{"formula": "bare Cu2O(111)", "case": "surface Cu atom (bonded to 2 H and O, and to C of the adsorbate; 0.6 Å below the adsorbate-free surface's top heavy atom) beside reacted ZnEt2 (split into C2H5Zn (on Cu and O) and C2H5O (with O from the slab, with no bond to the surface)), coverage 0.81 per nm²", "xc": "HSE06 ΔSCF on r²SCAN+rVV10 geometries", "remark": "its lab check passed, but had no case like this; another termination may be more stable; the surface is metastable, as it has a lower form; includes a rearrangement of the slab; other products may be lower; less sure for a transition metal in a compound", "ΔBE(Cu 2p3/2) vs. the substrate peak [eV]": 0.69}